Simulation summary

r²SCAN predicts that Li12As2BiP in Imm2, No. 44 (uniaxial [010] strain of -2.4%) has an average electron effective mass of 0.29 mₑ.